{"formula": "m-ZrO₂", "case": "Rh-on-Zr substitution, charge -2, spin 1/2, about C1 symmetry, nucleus: Rh with 5 O at 2.02 to 2.19 Å, part of the defect and with the most spin", "xc": "HSE", "remark": "transition-metal guests' couplings missed their lab check; this charge is never the stable one; the orbital term is left out, and may be large", "isotropic ¹⁰³Rh hyperfine coupling a [MHz]": 44.8, "axial ¹⁰³Rh hyperfine coupling b (A∥ = a + 2b) [MHz]": -23.4}